Computed values

[r²SCAN] Ba2Sr3Au2 in C2/m: elastic tensor component C46 = -0.8 GPa
[r2SCAN+rVV10] CuC3H6S3I in P-1: elastic tensor component C24 = 3.1 GPa, elastic tensor component C25 = 0.7 GPa, elastic tensor component C26 = 1.8 GPa, elastic tensor component C34 = -1.3 GPa, elastic tensor component C35 = -3.5 GPa, elastic tensor component C36 = 3.3 GPa
[r²SCAN] LiSiBO4 in I-4: elastic tensor component C11 = 196 GPa, elastic tensor component C12 = 22.2 GPa, elastic tensor component C13 = 77.1 GPa, elastic tensor component C33 = 184 GPa, elastic tensor component C44 = 92.6 GPa, elastic tensor component C66 = 80.4 GPa
[r²SCAN] Y6GaS5 in C2/m: elastic tensor component C44 = 74.5 GPa, elastic tensor component C55 = 74.4 GPa, elastic tensor component C66 = 56.5 GPa, elastic tensor component C15 = -23.7 GPa, elastic tensor component C25 = 23.8 GPa, elastic tensor component C35 = 0.8 GPa
[r²SCAN] Nb2PdPt3 in Pmm2: elastic tensor component C44 = 147 GPa, elastic tensor component C55 = 68.5 GPa, elastic tensor component C66 = 139 GPa
[r²SCAN] SrScS2 in R-3m: elastic tensor component C11 = 134 GPa, elastic tensor component C12 = 36.0 GPa, elastic tensor component C13 = 51.6 GPa, elastic tensor component C33 = 136 GPa, elastic tensor component C44 = 66.1 GPa, elastic tensor component C14 = 19.5 GPa
[r²SCAN] pyrite-type PbO2: elastic tensor component C11 = 231 GPa, elastic tensor component C12 = 127 GPa, elastic tensor component C44 = 75.1 GPa
[r²SCAN] K2Be3SiAs4 in C222: elastic tensor component C11 = 80.9 GPa, elastic tensor component C12 = 15.0 GPa, elastic tensor component C13 = 52.1 GPa, elastic tensor component C22 = 61.2 GPa, elastic tensor component C23 = 14.8 GPa, elastic tensor component C33 = 81.0 GPa
[r²SCAN] MnCr2S4 in C2/m: elastic tensor component C11 = 130 GPa, elastic tensor component C12 = 48.9 GPa, elastic tensor component C13 = 35.4 GPa, elastic tensor component C22 = 164 GPa, elastic tensor component C23 = 29.6 GPa, elastic tensor component C33 = 130 GPa
[r²SCAN] TiNiGe in Pnma: elastic tensor component C44 = 93.7 GPa, elastic tensor component C55 = 96.1 GPa, elastic tensor component C66 = 117 GPa
[r²SCAN] PtCu5 in Cmmm: elastic tensor component C44 = 91.2 GPa, elastic tensor component C55 = 91.7 GPa, elastic tensor component C66 = 95.5 GPa
[r²SCAN] BiTi2TaO8 in C2/m: elastic tensor component C44 = 107 GPa, elastic tensor component C55 = 53.4 GPa, elastic tensor component C66 = 42.9 GPa, elastic tensor component C15 = 30.6 GPa, elastic tensor component C25 = -31.2 GPa, elastic tensor component C35 = -3.6 GPa